[rev-vdW-DF2] COOH on the Rh(111) surface at a hexafluoroacetylacetonate precoverage of 1.3 nm⁻², 1.57 nm² cell, hfac: hexafluoroacetylacetonate: net QTAIM charge on the adsorbate = -0.15 e, adsorption-induced work function change = 0.02 eV, highest harmonic wavenumber of the adsorbate = 3087 cm^-1
[rev-vdW-DF2] SiH3CH3 adsorbed on Si-terminated Mo3Si(110) precovered with 8.9 Si per nm², 1.35 nm² cell: net QTAIM charge on the adsorbate = -0.03 e, adsorption-induced work function change = -0.04 eV, highest harmonic wavenumber of the adsorbate = 3018 cm^-1
[r2SCAN+rVV10] O3 adsorbed on β-Si3N4(0001) with 6.0 Cl and 6.0 NH per nm², coverage 0.67 per nm², intact (remark: at best metastable, as a reacted form is lower in r2SCAN+rVV10): net atoms-in-molecules (Bader) charge on the adsorbate = -0.05 e, adsorption-induced vacuum level shift = -0.08 eV
[rev-vdW-DF2] SiH2I2 on Si-precovered (8.8 nm⁻²), Si-terminated C54-TiSi2(111), 1.36 nm² cell: net QTAIM charge on the adsorbate = 0.00 e, adsorption-induced work function change = -0.22 eV, highest harmonic wavenumber of the adsorbate = 2191 cm^-1
[rev-vdW-DF2] AlHF adsorbed on Al/Ru-terminated RuAl(110): net QTAIM charge on the adsorbate = 0.72 e, ΔΦ upon adsorption (1 adsorbate per 1.01 nm²) = 0.51 eV, highest harmonic wavenumber of the adsorbate = 1759 cm^-1
[rev-vdW-DF2] SiH2CH3 at Ni-terminated Ni2Si(100) (δ phase, b < a < c axis convention) precovered by 5.7 Cl per nm², 1.05 nm² cell (remark: the layer rearranges into a higher form than its reference, and a lower one may exist): net QTAIM charge on the adsorbate = 0.28 e, adsorption-induced work function change = -0.54 eV, highest harmonic wavenumber of the adsorbate = 3058 cm^-1
[r2SCAN+rVV10] F2 on a free-standing WS2 monolayer, coverage 0.72 per nm², intact (remark: at best metastable, as a reacted form is lower in r2SCAN+rVV10): net atoms-in-molecules (Bader) charge on the adsorbate = -0.02 e, adsorption-induced vacuum level shift = 0.00 eV
[r2SCAN+rVV10] NH2 on a free-standing MoSe2 monolayer, coverage 0.66 per nm², intact: net atoms-in-molecules (Bader) charge on the adsorbate = -0.06 e, adsorption-induced vacuum level shift = -0.14 eV, size of the Hirshfeld-partitioned spin moment on the adsorbed species = 0.87 μB
[r2SCAN+rVV10] SiHCl3 on hydroxyl-covered wurtzite ZnO(0001), bridging OH density 5.6 nm⁻², coverage 0.92 per nm², intact (remark: the slab has an unscreened polarization field; at best metastable, as a reacted form is lower in r2SCAN+rVV10; a bond of the surface opens): net atoms-in-molecules (Bader) charge on the adsorbate = 0.02 e, adsorption-induced vacuum level shift = 1.64 eV
[rev-vdW-DF2] Si2Cl6 adsorbed on Si-terminated PtSi(011) (axes b < a < c) precovered with 5.7 Cl per nm², 1.58 nm² cell (remark: the surface itself rearranges): net QTAIM charge on the adsorbate = 0.00 e, adsorption-induced work function change = 0.01 eV, highest harmonic wavenumber of the adsorbate = 594 cm^-1
[rev-vdW-DF2] atomic H adsorbed on Ru(0001) precovered with 1.3 cod per nm², 1.59 nm² cell, cod: 1,5-cyclooctadiene: net QTAIM charge on the adsorbate = -0.27 e, adsorption-induced work function change = -0.01 eV, highest harmonic wavenumber of the adsorbate = 1091 cm^-1
[rev-vdW-DF2] RuF5 adsorbed on Ru/Si-terminated CsCl-type RuSi(110) precovered with 16.5 Ru per nm², 0.97 nm² cell (remark: the program warned about an electronic state; it may split as it lands): net QTAIM charge on the adsorbate = -1.43 e, adsorption-induced work function change = 1.25 eV, highest harmonic wavenumber of the adsorbate = 590 cm^-1